When tetragonal PtAuSn$_4$ in P4/mmm, tetragonal is calculated with DFT-r2SCAN, the average volume per atom is 24.0 Å3/atom.
We ran DFT-r2SCAN on Ti2Nb3Zn3 in Pmmm and found that its average volume per atom is 16.1 Å3/atom.